First-principles data

PBEsol run on InLuYF7 in Amm2, no. 38, on the lattice of LuScInF7 (remark: without LO-TO splitting) finished: highest phonon wavenumber at q = 0 (without LO–TO splitting) = 575 cm^-1
HSE06 run on Sr2CuO4 in I4/mmm (remark: without LO-TO splitting) finished: highest phonon wavenumber at q = 0 (without LO–TO splitting) = 533 cm^-1
r2SCAN run on Mg4SnSiO8 in P3m1 (remark: without LO-TO splitting) finished: highest phonon wavenumber at q = 0 (without LO–TO splitting) = 909 cm^-1
PET-OMat-S (machine-learned potential) run on Hf2Si3C5 in Imm2, no. 44 (remark: without LO-TO splitting) finished: highest phonon wavenumber at q = 0 (without LO–TO splitting) = 894 cm^-1